1. zincblende AsGa [F-43m, cubic], Be dopant on a Ga site complexed with an interstitial Li atom, charge 0, C3v symmetry, local vibrational mode: the 3rd highest of 4, 2-fold degenerate: r2SCAN (remark: may depend on the cell's size and k-points) harmonic frequency shift on replacing the defect's ⁷Li with ⁶Li 19.8 1/cm
2. h-BN, O dopant on a N site complexed with an interstitial H atom, at the measured lattice, charge 0, Cs symmetry, local vibrational mode: the only one, mainly a stretch of B-H: r2SCAN H→D isotope shift of the defect's harmonic vibrational frequency -706.6 1/cm, H/D wavenumber ratio in the harmonic approximation on deuteration of the defect 1.364, vibrational isotope shift Δν in the harmonic approximation with one B lying 1.19 Å from the defect's H changed from ¹¹B to ¹⁰B 8.9 1/cm
3. zinc-blende GaP [F-43m], O on P's site, charge +1, C3v symmetry, local vibrational mode: the 2nd highest of 2 found about its light atoms, in a phonon gap: r2SCAN (remark: its lab check passed, but had no case like this) harmonic wavenumber shift Δν on substituting ¹⁸O for ¹⁶O at the defect's oxygen site -9.5 1/cm
4. 4H-SiC [P63mc], C on Si's site next to C on Si's site, 4H polytype, charge +1, C1 symmetry, local vibrational mode: the 3rd highest of 5, mostly of atoms other than the defect's C and C, in a phonon gap: r2SCAN (remark: its lab check passed, but had no case like this) ¹²C→¹³C isotope shift of the harmonic frequency with both defect C atoms substituted -0.9 1/cm
5. diamond-cubic Ge, substitutional C dopant complexed with an interstitial F atom, at the measured lattice, charge -1, C2v symmetry, local vibrational mode: the 3rd highest of 3: r2SCAN (remark: the cell may be too small) ¹²C→¹³C isotope shift of the harmonic frequency for the defect's C atom -18.3 1/cm
6. w-AlN, C dopant on an Al site, charge 0, Cs symmetry, local vibrational mode: the 2nd highest of 3: r2SCAN ¹²C→¹³C isotope shift of the harmonic frequency for the defect's C atom -23.0 1/cm
7. wurtzite GaN, Fe dopant on a Ga site complexed with the N self-interstitial, charge 0, Cs symmetry, local vibrational mode: the 3rd highest of 4, in a phonon gap: r2SCAN (remark: its lab check passed, but had no case like this) isotopic shift in harmonic frequency on replacing the defect's ¹⁴N with ¹⁵N -4.3 1/cm, harmonic mode shift Δν on ¹⁵N labelling of one ¹⁴N site 1.32 Å away from the defect N -7.0 1/cm
8. zinc-blende InP [F-43m], Mg on In's site next to P on In's site, charge +1, Cs symmetry, local vibrational mode: the 2nd highest of 12 found about its light atoms: r2SCAN (remark: further local modes may be missing) change in harmonic vibrational wavenumber when magnesium-26 replaces magnesium-24 in the defect center -0.3 1/cm
9. wurtzite OZn [P63mc, hexagonal], Si dopant on a Zn site complexed with a Sn dopant on a Zn site, charge +2, Cs symmetry, local vibrational mode: the 2nd highest of 6: r2SCAN (remark: its lab check passed, but had no case like this) harmonic vibrational frequency shift on substituting ³⁰Si for the defect's ²⁸Si -12.5 1/cm
10. polar orthorhombic HfO2 [Pca21, orthorhombic], N dopant on an O site, charge +3, at a 3-fold site of O, C1 symmetry, local vibrational mode: the highest of 2, mainly a stretch of O-N: r2SCAN (remark: its lab check passed, but had no case like this) isotopic shift in harmonic frequency on replacing the defect's ¹⁴N with ¹⁵N -19.1 1/cm, change in harmonic vibrational frequency on ¹⁸O labelling of one ¹⁶O lying 1.45 Å from the N of the defect -13.6 1/cm
11. hafnon (HfO4Si), N dopant on an O site complexed with an Y dopant on a Hf site, charge 0, Cs symmetry, local vibrational mode: the only one, mainly a stretch of Si-N, in a phonon gap: r2SCAN (remark: its lab check passed, but had no case like this) isotopic shift in harmonic frequency on replacing the defect's ¹⁴N with ¹⁵N -21.3 1/cm, harmonic frequency shift on substituting ³⁰Si for ²⁸Si at a neighboring site 1.75 Å from the defect N atom -5.7 1/cm
12. beta-Ga2O3 [C2/m], Be on Ga's site next to F on O's site, charge +1, at a 4-fold site of Ga and a 3-fold site of O, C1 symmetry, local vibrational mode: the only one, mainly a stretch of O-Be: r2SCAN (remark: its lab check passed, but had no case like this; a nearby empty level may soften the modes too much; may lie within the host's longitudinal optical band) change in harmonic vibrational frequency on ¹⁸O labelling of one ¹⁶O lying 1.58 Å from the Be of the defect -9.4 1/cm